{"formula": "a-InGaZnO4 (cooling rate 3 K/ps)", "case": "O atom (bonded to 1 In, 2 Ga and 1 Zn; to 1 In and 2 Ga without the defect; 2.45 Å from the defect) at interstitial H (charge -1; as H on metal; nearest metals In at 1.8 Å, Ga at 2.1 Å, Ga at 2.6 Å, Ga at 2.8 Å and Ga at 2.8 Å)", "xc": "r2SCAN", "remark": "not checked against measurements; a learned potential made the glass; usually not the lowest form at this charge; includes a lasting rearrangement of the glass; without the cell's charged background, about 0.2 eV higher per unit of positive charge; with the core hole its sign may differ", "initial-state O 1s binding-energy shift (relative to its element's mean in the defect-free film) [eV]": -0.16, "initial-state O 1s binding-energy shift (relative to the same atom without the defect) [eV]": -0.22}